Simulation summary

wurtzite AlN (space group P6_3mc), substitutional Ru on the Al site, charge +2, spin 1/2, about Cs symmetry, nucleus: N with 3 Al at 1.95 to 1.96 Å and 1 Ru at 1.96 Å, 1.96 Å from the atom with the most spin
functional: hybrid DFT (HSE06)
net p spin on the atom (in its PAW sphere): 0.033 electrons

the reaction AlClI* → AlCl* + I* on Al/Cu-terminated θ-CuAl2(101)
functional: r2SCAN+rVV10//rev-vdW-DF2
remark: the same calculation in rev-vdW-DF2 missed its lab check
activation barrier from the adsorbed reactant: 0.20 eV